First-principles data

* ZrAl8C7 (R-3m), neutral Al vacancy, site 6c at 0 0 0.18, Al-rich: DFT (r2SCAN) unrelaxed formation energy 6.19 eV
* Ba6Bi2Te3O18 (Immm), (001) surface, ending in 2 O over BiTeO2: DFT (r2SCAN) filled surface states above valence top 0.24 eV, empty surface states below conduction bottom 0.34 eV, tensile surface stress averaged over directions 0.2 N/m
* Gd0.625Sc0.375AlO3 (Pnma), random alloy: hybrid DFT (HSE06) computed band gap 6.42 eV
* Sr3B2S6 (C2/c), N_S, site 8f at 0.07 0.2 0.93: r2SCAN with HSE06 band edges unpaired electrons (charge +1) 0.00, unpaired electrons (charge 0) 1, unpaired electrons (charge -1) 0.00
* BaSrZn(001) surface (I4mm), terminated by Ba over Zn: DFT (r2SCAN) work function 2.57 eV
* Ba2Sc2O5(100) surface (Pbam), terminated by O over BaSc and O, from the bulk band edges: hybrid DFT (HSE06) electron affinity 0.64 eV
* Sr2GeSe4 (Ama2), Sb_Ge: hybrid DFT (HSE06) transition level above valence band (+1/0) 1.84 eV, transition level below conduction band (+1/0) 0.87 eV, transition level above valence band (0/-1) 2.04 eV, transition level below conduction band (0/-1) 0.66 eV
* Mg2Ge0.486Si0.514 (Fm-3m), random alloy: DFT (r2SCAN) formation energy -0.28 eV/atom
* ZrSeS (P3m1): r2SCAN+rVV10 exfoliation energy 18.4 meV/Å², exfoliation energy 74 meV/atom, layer step in vacuum level 0.08 eV, layer thickness between outermost nuclei 3.01 Å
* K2SrIn7 (Cmcm), (001) surface, ending in K over In: DFT (r2SCAN) tensile surface stress averaged over directions 0.2 N/m
* EuNi5As3(001) surface (Cmcm), terminated by a half layer of Ni over Ni and As and, on the other side, terminated by a half layer of Ni over EuAs: DFT (r2SCAN) mean surface energy 1.46 J/m², mean tensile surface stress averaged over directions 0.4 N/m
* defect chalcopyrite CdAl2Te4, V_Al, site 2b at 0 0 0.5: r2SCAN+rVV10 with HSE06 band edges (remark: further charges may be stable) transition level above valence band (+3/+2) 0.33 eV, transition level below conduction band (+3/+2) 2.24 eV, transition level above valence band (+2/+1) 0.53 eV, transition level below conduction band (+2/+1) 2.05 eV, transition level above valence band (+1/0) 0.53 eV, transition level below conduction band (+1/0) 2.04 eV
* Sc2Te3(011) surface (Immm), terminated by Te over Sc, Te and Sc: r2SCAN+rVV10 tensile surface stress averaged over directions 0.3 N/m
* Hg2ZnTe3 (Cc), Al_Zn: r2SCAN+rVV10 with HSE06 band edges (remark: further charges may be stable) transition level above valence band (+1/0) 0.66 eV, transition level below conduction band (+1/0) 0.00 eV
* Cu2ZnSiSe2S2 (C2), Al on Zn's site: DD-RSH-CAM (remark: further charges may be stable) transition level above valence band (+1/-1) 2.54 eV, transition level below conduction band (+1/-1) 0.08 eV
* CuAlSeS(11-1) surface (Cc), terminated by Se over Al, Se and Al, from the bulk band edges: DFT (r2SCAN) ionization potential 5.58 eV